Calculated properties

With DFT-PBEsol, we obtain for ZrYNO<sub>2</sub> (I2<sub>1</sub>2<sub>1</sub>2<sub>1</sub>) (external pressure of 12 GPa) a mean electron effective mass of 0.53 m_e.
Calculations on NiTa<sub>2</sub>Si<sub>2</sub> (P4/mbm) with revTPSS yield a formation energy of -0.5 eV/atom.
Calculations on Y<sub>2</sub>CN<sub>2</sub>O<sub>2</sub> (P6<sub>3</sub>/mmc) with hybrid DFT (HSE06) yield a volume of 14 Å³/atom.
Calculations on Ba2IrNiO6 (Fm-3m) with PBEsol+SOC yield a net magnetic moment of 0.4 μB/atom.
With r²SCAN+D3(BJ), we obtain for Hf3Te2 (I4/mmm) (-1.2% biaxial strain in the (001) plane) a strain normal to the (001) plane of 0.716 %.
With r²SCAN+D3(BJ), we obtain for C<sub>4</sub>H<sub>10</sub>Br<sub>2</sub>CuN<sub>10</sub> (P-1) a formation energy of -0.1 eV/atom.
With DFT (r2SCAN), we obtain for AlNi<sub>2</sub>PtSc<sub>4</sub> (R-3m) a calculated band gap of 0.0 eV.
With MS0, we obtain for BiIn (Fm-3m) a calculated band gap of 0.0 eV.
Calculations on SnTe2 (Fd-3m) with DFT-PBEsol yield a volume of 30 Å³/atom.
Calculations on Hg<sub>3</sub>S<sub>2</sub>Se (P-4m2) (ordered, space group P-4m2, 44% unlike pairs) with SG4 yield an energy relative to the P-4m2 order with 22% unlike pairs of 0.701 meV/atom.
With DFT (r2SCAN), we obtain for GaZnAgIr (F-43m) a volume of 15 Å³/atom.
Calculations on Sr<sub>2</sub>SiH<sub>8</sub> (C2/m) with GW (G0W0@r²SCAN) yield a calculated smallest direct gap of 5.033 eV.